Formula	Space group	Case	Method	Computed VBM–CBM gap [eV]
Sr₂CuSb (strontium copper antimonide)	I4/mmm, tetragonal	-	mTASK	0.87
Ca₂ScO₃ (calcium scandium oxide)	Immm, orthorhombic	(001) facet, 4.9 Å film	DFT-PBEsol	0.00